DFT results

crystal, case, method, remark, log10 of the Cu(111)/HfO2 uptake rate ratio at 350 °C
bare Cu(111) versus amorphous HfO2 with 6.7 OH per nm², "initial uptake of (cyclopentadienyl)tris(dimethylamido)hafnium after the inhibitor 1,3-dimethylimidazol-2-ylidene (100 Pa; a full layer wherever it stays), precursor at 10 Pa", transition-state theory on optB88-vdW//r2SCAN+rVV10 (no better than guessing on published processes), "r2SCAN+rVV10 missed its lab check on sticking probabilities; first steps on ideal surfaces, not a film's selectivity; one patch of a glass that a learned potential made; this approach missed its lab check on selectivity; uptake on Cu(111) is rough", -13.9